First-principles data

Calculations on C2H4Cl2Pt (space group P-1) with r²SCAN+rVV10 yield an effective electron mass at 21° to the a direction of 0.94 m_e, an electron effective mass at 21° from the normal to the ac plane of 2.9 m_e and a me* (⊥ ab) of 48 m_e.